Calculated properties

Ni(H2PO4)2·2H2O (space group P2_1/c, #14) / r2SCAN+U+rVV10 / C44 41.6 GPa / C55 28.9 GPa / C66 31.1 GPa / C15 -11.9 GPa / C25 -7.5 GPa / C35 -21.2 GPa